{"formula": "hydroxylated (-111) surface of monoclinic ZrO2, with 4.5 bridging OH groups per nm²", "case": "reaction MoCl5 → MoCl4* + Cl* at a full inhibitor layer of acetic acid (bound by AcOH + OH* → C2H3O2* + H2O; 4.5 per nm²), less one molecule per cell,, 1.33 nm² of surface per supercell", "xc": "HSE06-D3(BJ)//r2SCAN+rVV10", "remark": "not checked against measurements", "E(adsorbed products) − E(separated reactants) [eV]": -1.02}
{"formula": "SiICH2CHCH2 adsorption on Si-terminated MnP-type RhSi(011), axes ordered b < a < c", "xc": "rev-vdW-DF2", "net Bader charge of the adsorbate [e]": -0.70, "work function change upon adsorption at one adsorbate per 1.58 nm² [eV]": -0.30, "ω_max of the adsorbate (harmonic) [cm⁻¹]": 2973}